Calculated properties

At the HSE06 level, LiNdSn2O6 (lithium neodymium tin oxide) [Pmc21] (remark: 4f levels left out) shows a computed E_gap of 4.06 eV.